Compound; Space group; Functional; Result
KCu4In4 intermetallic; I4/m; r2SCAN; "ρ 6.03 g/cc; decomposition energy (negative if stable) 168 meV per atom; cohesive energy per atom 2.86 eV/atom; DOS at the Fermi level 0.24 per eV per atom"
beta1-NiZn; -; r2SCAN; r2SCAN square-wire resistivity ρ (w = 8 nm, T = 300 K) 10.6 μΩ·cm